Formula & Symmetry & System & Theory & Remark & Energy ΔE above the bulk crystalline phase (T = 0 K) [eV per atom] & Surface excess energy based on nominal area at 0 K [J/m^2] \\
\hline
Nb & Im3̄m, No. 229 & isolated 1.88 nm thick (110) slab, 8-atomic-layer-thick film & RPBE on rescaled r²SCAN geometries & not checked against measurements & 0.236 & 1.91 \\
Ta & Im-3m & free-standing 1.73 nm diameter [111] nanowire, 37 atoms per repeat & DFT (r2SCAN) & not checked against measurements; magnetic here, unlike the bulk, perhaps spuriously & 0.699 & 2.67 \\